DFT results

gas-phase dissociation As(vinyl)3 → As(vinyl)2 + C2H3 by CCSD(T)//ωB97X-D3(BJ) (remark: not checked against measurements) => bond dissociation energy at 0 K 2.90 eV
the reaction MoNI* → MoI* + N* on Mo/N-terminated β-Mo2N(001) by optB88-vdW//rev-vdW-DF2 (remark: this method puts whole depositions too far uphill) => reaction energy (each species adsorbed separately) 0.50 eV
rhombohedral ZnInGaO$_{4}$ (IGZO) (R3m, No. 160), substitutional silicon impurity at the indium site (SiIn), modeled as ordered, charge state q = +1 by HSE06 hybrid DFT (remark: its small supercell probably lowers the symmetry) => distance from Si to O (the 2 nearest O) 1.86 Å, stretching force constant between Si and O (the 2 nearest O) 1.4 eV/Å², distance from Si to O (the 3rd to 5th nearest O) 1.87 Å, stretching force constant between Si and O (the 3rd to 5th nearest O) 0.8 eV/Å², distance from Si to O (the 6th nearest O) 1.89 Å, stretching force constant between Si and O (the 6th nearest O) -0.4 eV/Å²
interstitial O in amorphous In-Ga-Zn oxide (In:Ga:Zn = 10:1:1), at a site where it rests at charge 0 as a peroxide ion, with O bonded to Zn at 2.00 Å, In at 2.14 Å, and O bonded to In at 2.17 Å, In at 2.41 Å by HSE06 hybrid DFT (remark: a learned potential made the glass; not checked against measurements, and a related check on crystals missed; a single hole may be bound too weakly; one site in one model; a lower form of another sort isn't counted) => effective correlation energy U -0.74 eV
neutral hydrolysis of the B-F bond of [B(OH)$_{2}$F-F]⁻ in water, 3 further explicit waters, in pure water, dissociative path by LC-ωPBE-D3(BJ)/SMD//B3LYP-D4 (remark: this method missed its lab check) => Gibbs energy of the reactant complex relative to the separated reactants (25 °C) 17.7 kJ/mol, Gibbs energy of the first transition state relative to the separated reactants (B-F breaks, 25 °C) 63.8 kJ/mol, Gibbs energy of the intermediate relative to the separated reactants (with the bond broken and nothing in its place, 25 °C) 29.3 kJ/mol, Gibbs energy of the second transition state relative to the separated reactants (B-O forms, 25 °C) 63.9 kJ/mol, Gibbs energy of the product complex relative to the separated reactants (25 °C) 34.3 kJ/mol
MgO (magnesia), substitutional sulfur impurity at the oxygen site (SO), spin state with total moment 1 μB for defect charge +1 and 0 μB for defect charge 0 by DD-r²SCAN + one-dimensional multiphonon theory with HSE06 coupling (remark: from an extrapolated curve; such values missed their lab check badly, and real capture can be far faster) => direct multiphonon capture cross-section at 300 K (hole capture at charge 0) 5.5e-15 cm²
Si (Fd-3m) with Ga on 1.85% of the Si sites (9.2×10²⁰ cm⁻³), periodic array of neutral dopants, at the undoped r2SCAN lattice by r2SCAN meta-GGA => mean linear lattice strain if the cell were freed 0.086 %, linear lattice strain per dopant density 0.94 Å³
4H-carborundum (P6$_{3}$mc, No. 186), boron in an interstitial position (B$_{\mathrm{i}}$) by HSE06 hybrid DFT (remark: a lower state may be missing; the host's gap may be too narrow; this method missed its lab check) => transition level above valence band (+3/+2) 1.02 eV, transition level below conduction band (+3/+2) 2.12 eV, transition level above valence band (+2/+1) 1.44 eV, transition level below conduction band (+2/+1) 1.69 eV, transition level above valence band (+1/-1) 2.63 eV, transition level below conduction band (+1/-1) 0.51 eV
free pair of neutral indium and antimony atoms, most stable electronic state found within the spin-unrestricted approach by scalar-relativistic CCSD(T) (remark: unlike r2SCAN's) => net number of unpaired spins (2.2 Å apart) 0.00
MoF$_{6}$* + Al* → MoF$_{5}$* + AlF* on Mo(111) by optB88-vdW//rev-vdW-DF2 (remark: this method puts whole depositions too far uphill) => reaction energy (each species adsorbed separately) -2.39 eV
In-Ga-Zn oxide (amorphous, 3:2:1 metal atomic ratio), Ga atom (neighbours O at 1.80, 1.83 and 1.90 Å; nearest metal In at 2.95 Å; 2.37 Å from the defect) with the most spin in its sphere at an O vacancy (charge +1; the missing O was bonded to 1 In, 1 Ga and 1 Zn; nearest metals Zn at 2.1 Å, In at 2.4 Å, Ga at 2.4 Å, Ga at 2.6 Å and Zn at 3.2 Å) by LAK on r²SCAN geometries (remark: a learned potential made the glass; this form is never the stable one in HSE06) => net s spin on the atom (in its PAW sphere) 0.066 electrons, net p spin on the atom (in its PAW sphere) 0.091 electrons, net d spin on the atom (in its PAW sphere) 0.013 electrons
Si$_{46}$N$_{32}$C$_{26}$H$_{28}$ model of a-SiCN:H at 21 at% H, one CO2 molecule by r²SCAN on r²SCAN+rVV10 geometries (remark: not checked against measurements; the glass is a bond-switching model; for the intact gas, which may also react with the glass; in some cells counted from a lower form of the glass) => solution energy at the lowest site (from the free gas, negative if bound, median over 5 cells) -0.07 eV